Within r2SCAN, the neutral uranium vacancy (VU) in tetragonal Li3UO4 [I4/mmm] (40-atom host supercell) is found to have a total spin magnetic moment of the cell of 1 μ_B and a largest atomic spin magnetic moment of 0.364 μ_B.
Within HISS, the (110) surface of Ba4Mg3Ag [P4/mmm] (11.9 Å film) is found to have a work function φ of 2.4 eV.
The (11-20) surface plane of trigonal Sr2CdO3 [P-3m1] (t_film = 10.6 Å) was studied in r2SCAN+D4, where its valence band maximum below the vacuum level equals 3.8 eV.
The (1 0 0) surface plane of orthorhombic Ba2Sr3Pd [Immm] (t_film = 6.6 Å) was studied in r2SCAN+SOC, where its work function φ equals 2.5 eV.
monoclinic MgCd2Hg2O5 [C2/m] was studied in optPBE-vdW, where its enthalpy of formation equals -1.1 eV atom⁻¹.
Within HSE06, tetragonal Ti2TaRu4Al [P4/mmm] is found to have a DOS near E_F (about ±0.4 eV) of 0.087 states/eV per atom.
Within HSE06, a neutral aluminum antisite on the copper site (AlCu) in tetragonal LiCuAl2Se4 [I-4] (64-atom host supercell) is found to have a calculated widest gap in the density of states around E_F of 1.765 eV and a calculated gap between the highest occupied and lowest unoccupied levels of 1.114 eV.
orthorhombic Nb3V2Tl [Cmmm] was studied in r2SCAN-L (remark: doubtful: it includes the strain energy of another functional's geometry), where its energy of mixing ΔE_mix (reference states: V5Tl and Nb5Tl, both in space group Cmmm) equals 67.58 meV atom⁻¹.
Within HISS, the (100) surface of LaGe [Cmcm] (11.3 Å film) (remark: doubtful: it includes the strain energy of another functional's geometry) is found to have a specific surface energy of 1.4 J/m^2.
The (11-20) surface plane of rhombohedral In3Al2N2P3 [R3m] (t_film = 7.6 Å) was studied in rMS-RPBEl, where its valence band maximum below the vacuum level equals 5.3 eV.
Within PET-MAD-S 1.6 (machine-learned potential), tetragonal Ti3NbRu4 [P4/mmm] (remark: without LO-TO splitting) is found to have a top zone-centre optical mode of 338 cm⁻¹.
Within PBEsol, hexagonal BaAl3GaO7 [P63] is found to have an atomic volume of 12 Å^3/atom.
The (0 1 0) surface plane of monoclinic La4N2O3 [C2/m] (t_film = 3.7 Å) was studied in LDA (remark: doubtful: it includes the strain energy of another functional's geometry), where its specific surface energy equals 1.0 J/m^2.
Within HISS, a neutral lead antisite on the tin site (PbSn) in tetragonal Pb3Sn2SSe4 [I4/mmm] (30-atom host supercell) (remark: doubtful: the cells may differ in a second way, such as a distortion that only some of them made, so their differences needn't come from the stated change) is found to have a calculated widest gap in the density of states around E_F of 0.393 eV and a calculated gap between the highest occupied and lowest unoccupied levels of 0.393 eV.
rhombohedral NaAcPo2 [R-3m] was studied in PET-MAD-S 1.6 (machine-learned potential) (remark: without LO-TO splitting), where its top zone-centre optical mode equals 116 cm⁻¹.
Within HSE12s, the (0 1 0) surface plane of monoclinic ScHfAu4 [C2/m] (t_film = 5.3 Å) is found to have a calculated band gap of 0.0 eV.
Within BLYP, In substituting for Al in LaPd2Al3 [P6/mmm] (11.1% In) is found to have a DOS near E_F (about ±0.4 eV) of 0.480 states/eV per atom.
Within AM05, Hg substituting for Zn in Sc4AgZn2In [R-3m] (1 in 8) is found to have a DOS near E_F (about ±0.4 eV) of 0.876 states/eV per atom.
A substitutional gold impurity at the copper site (AuCu) (14-fold site) in monoclinic WRuCu2Al6 [C2] (site fraction 1/6) was studied in r2SCAN, where its length of lattice vector a equals 4.313 Å, its lattice parameter b equals 15.08 Å, its length of lattice vector c equals 4.346 Å, its doped-site bond distance d_avg, averaged over the 14 nearest neighbours equals 2.874 Å and its relative change in volume per atom equals 1.060 %.
Within r2SCAN, hexagonal MgLaCu2 [P63/mmc] is found to have an atomic volume of 21 Å^3/atom.
Within r2SCAN, a neutral nitrogen interstitial defect (N_{i}) in hexagonal Mo4AlGeC2 [P-6m2] (32-atom host supercell) is found to have a DOS near E_F (about ±0.4 eV) of 0.524 states/eV per atom.
Within r2SCAN+SOC, monoclinic Pd8AuZn2 [C2/m] (remark: doubtful: it includes the strain energy of another functional's geometry) is found to have an enthalpy of formation of -0.3 eV atom⁻¹.
The neutral rubidium vacancy (VRb) (6-fold site) in rhombohedral Rb4PbBr6 [R-3c] (44-atom host supercell) was studied in r2SCAN+rVV10, where its total spin magnetic moment of the cell equals 1 μ_B and its largest atomic spin magnetic moment equals 0.072 μ_B.
monoclinic Sn4Hg2Se2STe3 [Pm] was studied in GW (G₀W₀@r2SCAN), where its lowest photon energy hν with α ≥ 10 μm⁻¹ equals 1.404 eV, its optical reflectivity at a wavelength of 589 nm equals 51.49 %, its refractive index n (λ = 589 nm) equals 4.218, its imaginary refractive index (589 nm) equals 2.749, its refractive index n (λ = 193 nm) equals 1.303 and its imaginary refractive index (193 nm) equals 1.659.